We ran r2SCAN on the N_O–Sn_Hf pair in monoclinic HfO2 [P2_1/c, #14] (charge +1, on the O site with 3 Hf at 2.04 to 2.14 Å) and found that its Bader charge of O (one atom 2.1 Å from the defect's centre) is -0.92 e, its Bader charge of O (one atom 2.2 Å from the defect's centre) is -1.29 e, its Bader charge of O (one atom 2.3 Å from the defect's centre) is -1.30 e, its Bader charge of O (one atom 2.4 Å from the defect's centre) is -1.33 e, its Bader charge of O (one atom 2.6 Å from the defect's centre) is -1.33 e and its Bader charge of O (one atom 2.7 Å from the defect's centre) is -1.34 e.
We ran r²SCAN on r²SCAN+rVV10 geometries on a surface O atom (bonded to H and Al, and to Zn of the adsorbate; 0.5 Å below the adsorbate-free surface's top heavy atom) beside the adsorbed product of the step O-H* + ZnEt2 → O-ZnEt* + C2H6 on amorphous Al2O3 bearing 7.2 OH groups per square nanometer (coverage 0.90 per nm²) (remark: one small patch, and a learned potential made the glass; the surface is metastable, as it has a lower form; the product may have lower forms) and found that its Bader charge of O (ground state) is -1.41 e and its Bader charge of O (with the core hole, counting its charge) is -0.83 e.
We ran r2SCAN on Ca on Y's site next to Ge on Y's site in cubic Y2O3 [Ia-3] (charge 0, on the Y site with 6 O at 2.25 to 2.33 Å) and found that its Bader charge of O (one atom 3.6 Å from the defect's centre) is -1.43 e, its Bader charge of O (one atom 3.7 Å from the defect's centre) is -1.39 e, its Bader charge of O (one atom 4.0 Å from the defect's centre) is -1.47 e, its Bader charge of Y (one atom 4.0 Å from the defect's centre) is 2.20 e, its Bader charge of O (one atom 4.3 Å from the defect's centre) is -1.46 e and its Bader charge of Y (one atom 4.7 Å from the defect's centre) is 2.20 e.
We ran r2SCAN on vanadium replacing Hf in hafnon (HfSiO4) (charge +1, atom: O with 1 Si at 1.66 Å, 1 V at 1.96 Å and 1 Hf at 2.37 Å, 2.0 Å from the defect) and found that its Bader charge of O (ground state) is -1.35 e and its change in the Bader charge of O (from the perfect crystal) is 0.13 e.
We ran r²SCAN on r²SCAN+rVV10 geometries on an O atom (bonded to Ru) of intact adsorbed RuO4 on bare hexagonal La2O3(0001) (coverage 0.83 per nm²) and found that its Bader charge of O (ground state) is -0.53 e.
We ran r²SCAN on r²SCAN+rVV10 geometries on a surface O atom (bonded to H and Zn, and to Al of the adsorbate; 0.7 Å above the adsorbate-free surface's top heavy atom) beside reacted AlMe3 (split into C2H6Al (on O) and CH3 (on Zn)) on hydroxylated wurtzite ZnO(0001), with 5.6 bridging OH per nm² (coverage 0.92 per nm²) (remark: the slab has an unscreened polarization field; other products may be lower) and found that its Bader charge of O (ground state) is -1.44 e and its Bader charge of O (with the core hole, counting its charge) is -0.88 e.
When a surface O atom (bonded to 2 Si, and to Hf of the adsorbate; 0.5 Å below the adsorbate-free surface's top heavy atom) beside intact adsorbed Hf(OMe)4 on amorphous SiO2 with a surface fluorine density of 4.1 nm⁻² (coverage 0.69 per nm²) is calculated with r²SCAN on r²SCAN+rVV10 geometries (remark: one small patch, and a learned potential made the glass; the surface is metastable, as it has a lower form; at best metastable, as a reacted form is lower), the Bader charge of O (ground state) is -1.57 e and the Bader charge of O (with the core hole, counting its charge) is -0.91 e.
We ran r²SCAN on r²SCAN+rVV10 geometries on a surface O atom (bonded to H and Ga, and to Zr of the adsorbate; 0.3 Å below the adsorbate-free surface's top heavy atom) beside the adsorbed product of the step O-H* + Zr(NMe2)4 → O-Zr(NMe2)3* + HNMe2 on (010)-oriented β-Ga2O3 with a hydroxylated surface (terminal OH: 5.8 × 10¹⁴ cm⁻², bridging OH: 5.8 × 10¹⁴ cm⁻²) (coverage 0.73 per nm²) (remark: the product may have lower forms) and found that its Bader charge of O (ground state) is -1.31 e and its Bader charge of O (with the core hole, counting its charge) is -0.81 e.